DFT results

ordered Hf0.5Zr0.5O2 in Pc, no. 7, Ta_{Hf}–C_{O}, polar orthorhombic phase, Hf and Zr in alternate (001) planes, charge -3, at a 4-fold site of O, C1 symmetry / DFT (r2SCAN) / C-Ta bond distance at the defect site 1.981 Å / net spin magnetic moment 0 μB